Computed values

When P for Si in the film (site 6, with 9 Ti as neighbours) at a contact of amorphous Ti0.62(Si,Ge)0.38 on Si0.5Ge0.5, sample 1 is calculated with HSE06 with spin–orbit coupling, the energy change on segregation from the bulk is -1.48 eV and the change in electron Schottky barrier height is -0.013 eV.